First-principles data

crystal	space group	functional	formation energy [eV per atom]
TlPm(SeO4)2	C2/m	r2SCAN meta-GGA	-1.46
Ta2CrFe3	R-3m	r2SCAN meta-GGA	-0.04
LaCoAl₃	#62	r2SCAN meta-GGA	-0.46
CaRu₂GaP	#107	r2SCAN meta-GGA	-0.76
Mg₂Au₂Ga₃	#12	r2SCAN meta-GGA	-0.32
La₃Co₂Si₃	#11	r2SCAN meta-GGA	-0.58
BaAg2SnTe4	I222	r2SCAN+rVV10	-0.63
Ni₈GeAs₂	#12	r2SCAN meta-GGA	-0.19
CuZnGa₃	#2	r2SCAN meta-GGA	-0.02
Ti₈WGa₂	#12	r2SCAN meta-GGA	-0.21
Ca₂Pd₃Bi₅	#36	r2SCAN+rVV10	-0.53
Ag3RuCl2F6	C2/m	r2SCAN meta-GGA	-1.45